amorphous InGaZnO₄, O atom (neighbours Zn at 1.84 Å (which has 4 O), Ga at 1.91 Å (5 O), In at 2.15 Å (6 O)), pristine structure from quench run 1, 1 eV line broadening, absolute energy scale set by the measured peak of ZnO | r2SCAN with half a core hole (remark: not checked against measurements; a learned potential made the glass) | peak absorption cross section at the oxygen K edge (1st peak out of 3): 0.84 Mb | X-ray absorption cross-section σ at the 2nd of 3 O K-edge peaks: 0.91 Mb | σ_peak (O K-edge XAS, peak 3 of 3): 1.03 Mb